Calculated properties

compound  case  theory  remark  result
one N atom replacing one O atom in a-InGaZnO4 at a reduced density of 4.75 g/cm³  charge +1, as N bonded to an O, with O bonded to Zn at 2.09 Å, In at 2.15 Å, and N bonded to Ga at 1.89 Å, In at 2.16 Å, In at 2.26 Å  DFT-r2SCAN  a learned potential made the glass  O-N bond length 1.510 Å; highest harmonic wavenumber of the defect's atoms, with the host held 796 cm-1; Bader charge of that O -0.85 e; Bader charge of that N -0.92 e
Mo(110) (clean surface)  surface Mo atom (bonded to 10 Mo, and to S of the adsorbate; level with the adsorbate-free surface's top heavy atom; one of 3 alike) beside reacted COS (split into CO (on Mo) and S (on Mo)), at a coverage of 0.89/nm²  RPBE ΔSCF on r2SCAN+rVV10 geometries  its lab check passed, but had no case like this; other products may be lower  core-level Mo 3d5/2 binding energy (from the Fermi level, calibrated to one measured line) 227.80 eV; core-level Mo 3d5/2 binding-energy shift (relative to the substrate's own line) -0.10 eV
gas-phase dissociative electron attachment e⁻ + Sb(vinyl)3 → Sb(vinyl)2 + C2H3⁻  -  ωB97M-V//ωB97X-D3(BJ)  not checked against measurements  thermochemical threshold energy at 0 K 2.00 eV
alpha-Al2O3  As dopant on an O site, -1 charge state, 1 × 10²⁰ defects per cm³, excluding phonon scattering by free carriers  HSE06 (partly with r2SCAN force constants) + T-matrix and Boltzmann transport  the same calculation in r2SCAN missed its lab check on dopants that give free carriers; the defect's scattering is probably a little low  mean phonon-defect scattering rate from the force-constant change alone (2 THz) 3.0 ns⁻¹; mean phonon-defect scattering rate from the force-constant change alone (3 THz) 21 ns⁻¹; mean phonon-defect scattering rate from the force-constant change alone (4 THz) 160 ns⁻¹; mean phonon-defect scattering rate from the force-constant change alone (6 THz) 270 ns⁻¹; mean phonon-defect scattering rate from the force-constant change alone (8 THz) 230 ns⁻¹; mean phonon-defect scattering rate from the force-constant change alone (12 THz) 250 ns⁻¹
the gas-phase dissociative electron attachment e⁻ + GeMe2I → GeMe2⁻ + I  -  B2GP-PLYP-D3(BJ)//ωB97X-D3(BJ)  not checked against measurements  thermochemical threshold energy at 0 K 1.48 eV
gas-phase negative ion formation via e⁻ + GaCl2(OSiH3) → GaCl(OSiH3) + Cl⁻  -  ωB97M-V//ωB97X-D3(BJ)  not checked against measurements  thermochemical threshold energy at 0 K 0.58 eV
densified vitreous SiO2  one triplet O2 molecule, deepest energy well in a single cell, centered 2.96 Å from the closest atom of the undisturbed matrix, with a closest O–O contact of 2.88 Å  rev-vdW-DF2 on r2SCAN+rVV10 geometries  not checked against measurements; the glass is a bond-switching model; the search can miss sites where the gas takes an electron or reacts  solution energy (from the free gas, negative if bound) -0.21 eV
zinc-blende GaP  As dopant on a P site, neutral point defects, number density 1·10²⁰ cm⁻³  PBEsol (partly with r2SCAN force constants) + T-matrix and Boltzmann transport  the same calculation in r2SCAN missed its lab check  mean phonon-defect scattering rate from the mass change alone (0.5 THz) 0.0045 ns⁻¹; mean phonon-defect scattering rate from the mass change alone (1 THz) 0.085 ns⁻¹; mean phonon-defect scattering rate from the mass change alone (1.5 THz) 0.62 ns⁻¹; mean phonon-defect scattering rate from the mass change alone (2 THz) 4.1 ns⁻¹; mean phonon-defect scattering rate from the mass change alone (3 THz) 12 ns⁻¹
the gas-phase dissociation GeH2I → GeH2 + I  -  r2SCAN-D4//ωB97X-D3(BJ)  not checked against measurements  bond dissociation energy at 0 K 2.10 eV
Cl/W(110) adlayer system with atomic Cl  1.14 nm² of surface per periodic cell  rev-vdW-DF2  at best metastable in rev-vdW-DF2; lies above a mixture of thinner and denser layers in rev-vdW-DF2  work function (13.2 per nm²) 5.38 eV; mean Bader charge per adsorbate (13.2 per nm²) -0.49 e
hydrogen-terminated silicon (110) with one Si-H bond per top-layer atom  etch step (*Si)SiF3 + HF(g) → *SiH + SiF4(g) (HF breaking the last Si-Si back bond; once the site has reacted with 2 HF), computational cell spanning 1.25 nm² in the surface plane  HSE06-D3(BJ)//r2SCAN+rVV10  its k-points omit Γ, so the gap may be too wide  calculated gap of the thin slab with its surface states (before the step) 2.50 eV; highest occupied level of the slab (before the step, relative to vacuum) -5.80 eV; lowest unoccupied level of the slab (before the step, relative to vacuum) -3.30 eV; calculated gap of the thin slab with its surface states (at the transition state) 2.39 eV
AlFI2_ad → AlI2_ad + F_ad on Al-terminated γ-TiAl (110)  -  optB88-vdW//rev-vdW-DF2  this method puts whole depositions too far uphill  reaction energy (each species adsorbed separately) 0.33 eV